Simulation summary

| formula | space group | method | result |
|---|---|---|---|
| ScRu4Sn6 | I-42m, #121 | DFT-r2SCAN | interband ε2 at 0.5 eV 23; interband ε2 at 0.75 eV 13; interband ε2 at 1 eV 21; interband ε2 at 1.25 eV 22; interband ε2 at 1.5 eV 20; interband ε2 at 2 eV 15 |
| ScMo | P4/nmm, #129 | DFT-r2SCAN | interband ε2 at 0.5 eV 58; interband ε2 at 0.75 eV 47; interband ε2 at 1 eV 47; interband ε2 at 1.25 eV 36; interband ε2 at 1.5 eV 30; interband ε2 at 2 eV 22 |
| Y2Au4Ga3Ge | P-4m2 | DFT-r2SCAN | interband ε2 at 3 eV 11; interband ε2 at 5 eV 7.6 |
| Pd6AuZn | C2/m, #12 | DFT-r2SCAN | interband ε2 at 0.5 eV 85; interband ε2 at 0.75 eV 61; interband ε2 at 1 eV 43; interband ε2 at 1.25 eV 38; interband ε2 at 1.5 eV 30; interband ε2 at 2 eV 19 |